{"formula": "zircon LuVO₄", "case": "+1.2% axial strain in the [001] direction", "xc": "r2SCAN", "average strain perpendicular to the loading direction [%]": -0.341}
{"formula": "Rh5Cd", "sg": "P4/mmm", "case": "-1.2% uniaxial strain along [110]", "xc": "r2SCAN", "average strain perpendicular to the loading direction [%]": 0.403}
{"formula": "Al₄PAs₂Sb", "sg": "R3m", "case": "+2% axial strain in the [0001] direction", "xc": "r2SCAN", "average strain perpendicular to the loading direction [%]": -0.382}
{"formula": "Sc₃RuAg₂", "sg": "P4/mmm", "case": "+1% axial strain in the [001] direction", "xc": "r2SCAN", "average strain perpendicular to the loading direction [%]": -0.289}
{"formula": "In3GaSe2S2", "sg": "R3m", "case": "+1.5% uniaxial strain along [11-20]", "xc": "r²SCAN+D3(BJ)", "average strain perpendicular to the loading direction [%]": -0.412}
{"formula": "Be₄CdTe₅", "sg": "I4̄m2", "case": "+1.6% axial strain in the [001] direction", "xc": "HSE06", "average strain perpendicular to the loading direction [%]": -0.484}
{"formula": "Hf₂WAl₃", "sg": "R3̄m", "case": "+1.5% axial strain in the [0001] direction", "xc": "r2SCAN", "average strain perpendicular to the loading direction [%]": -0.374}
{"formula": "CoMn₃Ni₄", "sg": "P4/mmm", "case": "+1.6% axial strain in the [110] direction", "xc": "PBEsol", "remark": "not the ground state", "average strain perpendicular to the loading direction [%]": -0.548}
{"formula": "Li₇TaO₆", "sg": "R3", "case": "+1.2% axial strain in the [0001] direction", "xc": "r2SCAN", "average strain perpendicular to the loading direction [%]": -0.331}
{"formula": "Nb₂S", "sg": "P4/nmm", "case": "+1% axial strain in the [110] direction", "xc": "r²SCAN+D3(BJ)", "average strain perpendicular to the loading direction [%]": -0.272}
{"formula": "SnPt2S4Se2", "sg": "P3m1", "case": "-3% uniaxial strain along [1-100]", "xc": "r²SCAN+D3(BJ)", "average strain perpendicular to the loading direction [%]": 1.282}
{"formula": "SnSi₃", "sg": "P3̄m1", "case": "+4.5% axial strain in the [0001] direction", "xc": "r2SCAN", "average strain perpendicular to the loading direction [%]": -0.594}